* SiO2 on Si(111), Si atom (bonded to 3 O at 1.60 to 1.64 Å and 1 Si at 2.38 Å; 1.3 Å from the defect's centre; 2.2 Å into the amorphous SiO2 from the interface) at an O vacancy (charge 0; 2.2 Å into the amorphous SiO2 from the interface) in a stack: HSE06 ΔSCF (remark: atoms' shifts narrowly missed their lab check; one small model of the interface; the frozen core made Si's shifts 12% too large in test molecules; includes this model's interface dipole) Si 2p BE shift (zero at the mean line inside defect-free Si) 2.67 eV
* diamond cubic Si in Fd-3m, N-Ga pair (N(Si)–Ga(Si)), charge 0, atom: Si with 1 N at 1.87 Å and 3 Si at 2.38 to 2.43 Å, 1.9 Å from the defect: PBEsol ΔSCF on r²SCAN geometries (remark: such values missed their lab check; one k-point can split like atoms by about 0.3 eV; the frozen core may make Si's shifts 10 to 20% too large) Si 2p binding energy shift with respect to the pristine bulk 0.96 eV